| formula | space group | method | r2SCAN VBM valley splitting [meV] |
|---|---|---|---|
| Ga9Sb7H2Te2 | Amm2 | r2SCAN with spin-orbit coupling | 0.000 |
| B1 BaO | - | r2SCAN with spin-orbit coupling | 0.000 |
| Bi2InSe4I | R3m | r2SCAN with spin-orbit coupling | 110 |
| NaPbLaI3Br3 | P3 | r2SCAN with spin-orbit coupling | 0.000 |
| Tl3AsO4 | P63 | r2SCAN with spin-orbit coupling | 0.000 |